Calculated properties

diamond cubic Si (Fd-3m, #227), Se–vacancy pair (VSi–SeSi), charge +1, spin 1/2, about Cs symmetry, nucleus: Si with 4 Si at 2.35 to 2.36 Å, 3.83 Å from the atom with the most spin, mean of 2 alike by r2SCAN on HSE06 geometries (remark: the isotropic part lacks core polarization) => isotropic ²⁹Si hyperfine coupling a -30.0 MHz, axial ²⁹Si hyperfine coupling b (A∥ = a + 2b) -4.92 MHz